Computed values

Q: What does r2SCAN+SOC give for MgHfZnGa (Pmmm) (+2.25% biaxial strain in the (010) plane, other dimensions held)?
A: The electronic density of states near the Fermi level (within about 0.2 eV) is 0.317 states/eV per atom, the average band velocity magnitude at EF is 6.477 10⁵ m/s, the strain energy per atom is 11.72 meV/atom and the mean in-plane stress σ∥ (positive = tensile) is 4.562 GPa.